Calculated properties

GaAlAs2 (P-4m2) with Mg on 6.25% of the Ga sites (6.8×10²⁰ cm⁻³), ordered alloy, periodic array of neutral dopants, at the undoped r2SCAN lattice, no spin-orbit coupling by HSE06 on r2SCAN geometries (remark: not checked against measurements) => carrier group velocity at the Fermi surface divided by that of the pristine host band, corrected for the array's zone folding 0.96, Bloch spectral weight of the unfolded band at the Fermi level E$_{F}$ 95 %, proportion of the band's wavefunction weight on Mg sites at E = E$_{F}$ 0.6 %, fraction of the band on the replaced host atom prior to doping, at the Fermi surface 0.9 %
heavily vanadium-doped 3C-SiC (F-43m, doping concentration 1.5×10²¹ cm⁻³, 3.12% Si-site substitution), regular array of uncharged dopant atoms, r2SCAN-optimized cell of the undoped host, site point group -42m, spin-orbit effects omitted by HSE06 on r2SCAN geometries (remark: not checked against measurements; another form is close in energy, and other methods may prefer it) => conduction band velocity renormalization v/v$_{undoped}$ at the nominal Fermi level for one electron per dopant (corrected for Brillouin-zone folding) 0.80, spectral weight of the unfolded conduction band at the level corresponding to one electron per dopant 71 %, V character of the CB (at E$_{F}$ for 1 e⁻ per dopant) 30 %, percentage contribution of the replaced atom to the undoped conduction band, at the level it would fill to if each dopant gave one electron 2.2 %